Simulation summary

When layered hexagonal AlN alloyed with Ca and Zr (16.7% and 16.7% of the cation sublattice, respectively), flat layers imposed (clamped to the wurtzite phase's (0001) plane at +3% biaxial strain, one quasi-random Al32Ca8Zr8N48 cell) is calculated with r2SCAN+rVV10 (remark: not checked against measurements), the ΔE relative to the wurtzite film is 150.8 meV per formula unit.

When layered hexagonal GaN alloyed with Mg and Hf (16.7% and 16.7% of the cation sublattice, respectively), flat layers imposed (clamped to the wurtzite phase's (0001) plane at -2% biaxial strain, one quasi-random Ga32Mg8Hf8N48 cell) is calculated with r2SCAN (remark: not checked against measurements), the ΔE relative to the wurtzite film is 455.9 meV per formula unit.

When layered hexagonal (held flat) AlN with O on 6.25% of the anion sites and compensating vacancies on 2.08% of the cation sites (clamped to the wurtzite phase's (0001) plane at +1% biaxial strain, Al47N45O3 cell) is calculated with HSE06 on r2SCAN+rVV10 geometries (remark: not checked against measurements), the ΔE relative to the wurtzite film is 329.1 meV per formula unit.

When planar-constrained hexagonal h-ZnO with 25% of the cations replaced by Cd (clamped to the wurtzite phase's (0001) plane at +3% biaxial strain, one quasi-random Zn36Cd12O48 cell) is calculated with HSE06 on r2SCAN+rVV10 geometries (remark: not checked against measurements), the ΔE relative to the wurtzite film is 136.0 meV per formula unit.

When layered hexagonal (held flat) AlN with Mg on 8.33% of the cation sites and Hf on 8.33% of the cation sites (clamped to the wurtzite phase's (0001) plane at -1% biaxial strain, one quasi-random Al40Mg4Hf4N48 cell) is calculated with r2SCAN+rVV10 (remark: not checked against measurements), the ΔE relative to the wurtzite film is 396.7 meV per formula unit.

We ran r2SCAN+rVV10 on layered hexagonal AlN alloyed with Zn and Ti (8.33% and 8.33% of the cation sublattice, respectively), flat layers imposed (clamped to the wurtzite phase's (0001) plane at +2% biaxial strain, one quasi-random Al40Zn4Ti4N48 cell) (remark: not checked against measurements) and found that its ΔE relative to the wurtzite film is 221.2 meV per formula unit.

When layered hexagonal GaN alloyed with Ca and Zr (8.33% and 8.33% of the cation sublattice, respectively), flat layers imposed (clamped to the wurtzite phase's (0001) plane at 0% biaxial strain, one quasi-random Ga40Ca4Zr4N48 cell) is calculated with r2SCAN (remark: not checked against measurements), the ΔE relative to the wurtzite film is 431.4 meV per formula unit.